Computed values

formula, space group, theory, remark, electron effective mass [m0]
ordered YAl0.5Ga0.5O2S, I4mm, BEEF-vdW, -, 0.30
SrZnGeS4, I-4, HSE, -, 0.53
CdZnSnO4, Imma, r²SCAN, -, 0.22
ordered Mg0.375Zn0.625S0.625Te0.375, P3m1, r²SCAN, -, 0.24
KGe2H3O5, P1, r²SCAN, doubtful, 0.53
Sn2H3Br, Cmcm, r2SCAN+rVV10, doubtful, 0.44
InScO3, R3c, r²SCAN, -, 0.40
Cs2RbRhF6, R-3, GGA-PBEsol, -, 1.91
NaLaScNbO6, R3, optB88-vdW, -, 2.57
ordered BaS0.2Se0.8, Immm, r²SCAN, doubtful, 0.43
KScTi2O6, Imm2, AM05, doubtful, 1.27
Bi2In2SO5, P1, r2SCAN+D3(BJ), -, 0.47
KCd2AlS4, I-42m, AM05, -, 0.19
ScPdAs, F-43m, mBJ, doubtful, 1.21
AgBSe2, C2/c, GGA-PBEsol, doubtful, 0.45
MgY2SiN4, I-42m, LDA, -, 0.30
CsNa2Au3Br6, C2/m, r²SCAN, -, 0.41
ScAl3Si2O10, Pnn2, GGA-PBEsol, -, 0.54
CdSiF6, R-3, LDA, -, 0.59
In5As3S3, Pmm2, GGA-PBEsol, doubtful: the gap is so narrow that the bands may be inverted, 0.06
CsIrS2, R-3m, WC, -, 0.36
AuCu2VSe4, P-42m, TM, -, 1.47
LiTa2NbO8, Cm, r²SCAN, doubtful, 2.88
RbSnAs, P3m1, vdW-DF, -, 0.41